compound & symmetry & functional & volume [Å³ per atom] \\
\hline
CdPb$_4$S$_5$ & No. 71 & DFT (r2SCAN) & 25.4 \\
BaYTe2H & #123 & PET-OMAD-S (machine-learned potential) & 30.1 \\